DFT results

VSiF7 (P1) by r2SCAN+U+rVV10 → average volume per atom 13 Å³/atom
LiNiAl2O4 (C2/m) by r2SCAN+U → bulk modulus B_0 162 GPa
Mo3O5 (P2_1/c) by r2SCAN+U → calculated density 6.49 g/cm³, ΔE vs. competing phases 49 meV per atom
CuSnOF7 (P4mm) by r2SCAN+rVV10 → maximum local magnetic moment 0.99 Bohr magnetons, μ_0M_s 0.24 T, energy change from FM to the most stable non-FM ordering 7 meV per magnetic atom
Sc16RuGa6Al9 (Fm-3m) by r2SCAN, Reuss's bound at 300 K → Reuss bulk modulus K_R at 300 K (r2SCAN) 80.3 GPa
GdTaB4 (Pbam) by r2SCAN → average volume per atom 11 Å³/atom
RhVO4 (P4_3) by r2SCAN → total magnetic moment per atom 0.0 Bohr magnetons per atom
TcMn2B (Cmcm) by r2SCAN → calculated density 8.23 g/cm³, ΔE vs. competing phases -13 meV per atom, electronic density of states at the Fermi level N(E_F) 0.30 per eV per atom